DFT results

CuAu-ordered GaSb0.5As0.5
functional: rSCAN
remark: doubtful: so small a gap may close between the k-points
theoretical energy band gap: 0.03 eV
experimental value: GaSb0.5As0.5 (alloy, F-43m): band gap 0.81 eV

B2CSe in P3m1
functional: LAK
theoretical energy band gap: 1.12 eV

NbMoSe2S2 in P3m1, -1.5% uniaxial strain along [1-100], other dimensions held
functional: rev-vdW-DF2
theoretical energy band gap: 0.00 eV

GaNaSSe in P3m1, on the lattice of AgGaSSe
functional: TPSS
theoretical energy band gap: 0.00 eV

C5GePb6 in P3m1
functional: rev-vdW-DF2
theoretical energy band gap: 0.00 eV

AlLa2O6Y in P3m1
functional: PBE
theoretical energy band gap: 2.51 eV

HfTa3NbC5 in I4mm, -1.5% biaxial strain in the (100) plane
functional: BLYP
theoretical energy band gap: 0.00 eV

InPb2Se5Y in Cmc2_1
functional: LDA
theoretical energy band gap: 1.25 eV

S in Pm-3m, +1.5% uniaxial strain along [111], other dimensions held
functional: AM05
theoretical energy band gap: 0.00 eV
experimental value: unstrained S (Fddd): band gap 2.5 eV

CaCo2O12Si4 in C2
functional: LDA
theoretical energy band gap: 0.00 eV

InSbSeTe2, nanosheet
functional: HSE06
theoretical energy band gap: 1.14 eV

GaO4V2 in Fd-3m, +2% biaxial strain in the (110) plane
functional: AM05
theoretical energy band gap: 0.00 eV